DFT results

formula	system	functional	remark	Zn 1s binding energy shift in the initial-state approximation, relative to the Zn mean in the pristine film [eV]	initial-state contribution to the Zn 1s binding energy shift, referenced to the same atom with no defect present [eV]
a-InZnO (In:Zn = 1:5)	Zn atom (bonded to 4 O; 2.49 Å from the defect) at an O vacancy (charge +2; the missing O was bonded to 2 In and 2 Zn; nearest metals In at 2.2 Å, Zn at 2.2 Å, In at 2.4 Å, Zn at 2.5 Å and Zn at 3.2 Å)	DFT (r2SCAN)	not checked against measurements; a learned potential made the glass; the structure isn't a minimum in HSE06; without the cell's charged background, about 0.2 eV higher per unit of positive charge; with the core hole its sign may differ	0.00	-0.02
a-GaZnO (Ga:Zn = 1:5)	Zn atom (bonded to 4 O; 3.13 Å from the defect) at interstitial H (charge +1; as a hydroxyl; nearest metals Zn at 2.4 Å, Zn at 2.6 Å, Zn at 3.1 Å, Ga at 3.1 Å and Zn at 3.1 Å)	DFT (r2SCAN)	not checked against measurements; a learned potential made the glass; without the cell's charged background, about 0.2 eV higher per unit of positive charge; with the core hole its sign may differ	0.29	0.24